AlN, H–vacancy defect pair (Hᵢ–V_N), charge +1, spin 1/2, about C1 symmetry by DD-PBE0 on HSE06 geometries (remark: this charge is never the stable one) => total spin-up minus spin-down population of the Al atoms 0.55 electrons, total spin-up minus spin-down population of the H atoms 0.20 electrons, total spin-up minus spin-down population of the N atoms 0.25 electrons
alpha-Al₂O₃, O–O defect pair (Oᵢ–Oᵢ), charge +1, spin 1/2, about C1 symmetry by DFT-HSE06 => total spin-up minus spin-down population of the Al atoms 0.00 electrons, total spin-up minus spin-down population of the O atoms 1.00 electrons